Calculated properties

r2SCAN meta-GGA run on Ca₂Cu₉Sr [C2/m, monoclinic], Ag substituting for Cu (site 2 of 3), substituted fraction x = 1/27 finished: a-axis lattice constant = 9.099 angstrom, length of lattice vector b = 5.251 angstrom, c-axis length = 8.847 angstrom, mean dopant-site bond length (CN = 6) = 2.621 angstrom, per-atom volume change ΔV/V0 = 1.293 %
r2SCAN meta-GGA run on La₂MgPt₂ [P4/mbm, tetragonal] finished: ΔHf = -1.07 eV atom⁻¹
r2SCAN meta-GGA run on half-Heusler BiPdY, neutral Y antisite on the Bi site, 24-atom cell, chemical potentials of the pure elements finished: E_form = 2.88 eV
DFT (PBEsol) run on F₅MgNi [C2/c, monoclinic], neutral Mg antisite on the Ni site, cell size N_atoms = 28 (remark: not the ground state) finished: electronic DOS in a window of about ±0.4 eV centered on the Fermi energy = 0.188 states/eV per atom, spin polarization around the Fermi energy = 52.83 %, net magnetic moment of the simulation cell (spin only) = 2 μ_B, largest on-site spin moment = 0.558 μ_B
r2SCAN+rVV10 run on Cr4AgZnTe4Se4 [Imm2] (remark: doubtful: it includes the strain energy of another functional's geometry) finished: alloy formation enthalpy from the F-43m parent compounds Cr₄AgZnTe₈ and Cr₄AgZnSe₈ = 19.33 meV/atom
DFT (PBEsol) run on Pb₄SSe₃ [P2₁/m, monoclinic] finished: average volume per atom = 27.7 Å³ per atom
PET-OMat-S+D3(BJ) (machine-learned potential) run on BaPdS2 [Cmcm] finished: ΔHf = -1.31 eV atom⁻¹
r2SCAN meta-GGA run on As₃BiLa₆Te₂ [P-1, triclinic], neutral As vacancy (site 1 of 2), 36-atom cell, chemical potentials of the pure elements finished: E_form = 4.44 eV